DFT results

rev-vdW-DF2 predicts that Pt(CH2CHCH2) on the Si-terminated PtSi(011) surface (axes b < a < c) has a d_min(Pt–Si), adsorbate Pt to surface Si of 2.31 angstrom, a minimum Pt(ads)-Pt(surf) bond distance of 2.77 angstrom, a d_min(C–Si), adsorbate C to surface Si of 1.94 angstrom, a max. Pt-C bond length (adsorbate) of 2.44 angstrom, a max. C-H bond length (adsorbate) of 1.10 angstrom and a length of the longest C-C bond within the adsorbed species of 1.50 angstrom.